{"formula": "trigonal TiSnO", "sg": "P3m1, No. 156", "xc": "PBE", "lowest optical phonon at the zone centre (negative if imaginary) [cm⁻¹]": 69.52}
{"formula": "tetragonal IrCoSi2", "sg": "P4/mmm, No. 123", "xc": "PBE", "lowest optical phonon at the zone centre (negative if imaginary) [cm⁻¹]": 79.23}